## (100) germanium substrate, originally bare with buckled dimers in a p(2×2) pattern, that has taken up 6.3 × 10¹⁴ F atoms cm⁻², recoil ejection of GeF from the surface, 6.209 eV of recoil energy imparted along the outward normal to the entire GeF moiety, attached via 3 Ge–Ge bonds with its Ge lying 1.64 Å beneath the topmost atom, 1.28 nm² simulation cell, 0 K, single run
r2SCAN molecular dynamics results
highest force resisting detachment of GeF from the surface: 3.39 eV/Å
vertical displacement of GeF at maximum force: 0.89 angstrom
GeF exit angle relative to the normal as it clears the surface: 19 °
in-plane COM kinetic energy of the outgoing GeF as it escapes the surface: 0.10 eV
kinetic energy of the GeF group about its centre of mass as it comes free: 0.12 eV
Ek(slab) when the GeF gets clear of the surface: 0.62 eV